First-principles data

Task: estimate the rev-vdW-DF2 result for a neutral Sn_i center in MoSnS4 (P-6m2) (24-atom simulation cell).
Answer: maximum change in position of a host atom 0.673 Å

Q: What does r2SCAN give for a neutral Ta_i center in Ta2O5 (Cmmm) (28-atom simulation cell)?
A: The maximum change in position of a host atom is 1.317 Å.

Task: estimate the PBE result for a neutral N_i center in Co3S4 (I41/amd) (28-atom simulation cell).
Answer: maximum change in position of a host atom 0.683 Å

Q: What does PBEsol give for a neutral C_i center in Al7Cu (P2/m) (32-atom simulation cell)?
A: The maximum change in position of a host atom is 0.120 Å.